r2SCAN with spin-orbit coupling predicts that half-Heusler ZrIrAs (F$\bar{4}$3m, #216) has a split-off energy Δ$_0$ at the VBM in r²SCAN of 0.672 eV, a r2SCAN spin splitting at the valence band maximum of 2 meV, a r2SCAN spin splitting at the conduction band minimum of 0.000 meV, a Rashba parameter at the conduction band minimum (r2SCAN) of 0.00 eV Å and a valley splitting at the valence band maximum (r2SCAN) of 0.000 meV.

r2SCAN with spin-orbit coupling predicts that cubic BAs (F$\bar{4}$3m, #216) has a split-off energy Δ$_0$ at the VBM in r²SCAN of 0.213 eV, a r2SCAN spin splitting at the valence band maximum of 0.000 meV, a r2SCAN spin splitting at the conduction band minimum of 0.000 meV and a valley splitting at the valence band maximum (r2SCAN) of 0.000 meV.

r2SCAN with spin-orbit coupling gives Cd2ZnTe3 (Imm2) a split-off energy Δ$_0$ at the VBM in r²SCAN of 0.841 eV, a r2SCAN spin splitting at the valence band maximum of 0.000 meV, a Rashba parameter at the VBM (r2SCAN) of 0.04 eV Å, a r2SCAN spin splitting at the conduction band minimum of 0.000 meV and a Rashba parameter at the conduction band minimum (r2SCAN) of 0.05 eV Å.